Computed values

Compound	Symmetry	Case	Theory	Remark	Result
isolated Ca⁰–In⁰ atom pair	-	lowest electronic state found, classical scattering by the repulsive part of the potential, by centre-of-mass energy	scalar-relativistic LDA	not checked against measurements	momentum transfer cross-section σmt at a collision energy of 100 eV 4.49 Å²; momentum transfer cross-section σmt at a collision energy of 300 eV 2.65 Å²; momentum transfer cross-section σmt at a collision energy of 1000 eV 1.39 Å²; momentum transfer cross-section σmt at a collision energy of 3000 eV 0.697 Å²
HfSiO4	I41/amd	vacancy of O next to a vacancy of O, charge 0	r²SCAN	the vacancy's electrons may be shared out unevenly	net atomic charge from Bader analysis for one Si atom 0.9 Å from the center of the defect 0.86 e; net atomic charge from Bader analysis for one Hf atom 1.9 Å from the center of the defect 2.46 e; O Bader charge (mean of 2 atoms, 2.4 Å from defect centre) -1.47 e; O Bader charge (mean of 2 atoms, 2.5 Å from defect centre) -1.49 e; O Bader charge (mean of 2 atoms, 3.1 Å from defect centre) -1.49 e; Hf Bader charge (mean of 2 atoms, 3.3 Å from defect centre) 2.59 e